Calculated properties

When Mn5CrO8 (C2/m) (at 600 K) is calculated with r2SCAN+U, the lattice thermal conductivity (a) is 5.5 W/(m K), the lattice thermal conductivity (b) is 6.5 W/(m K) and the lattice thermal conductivity (c) is 6.7 W/(m K).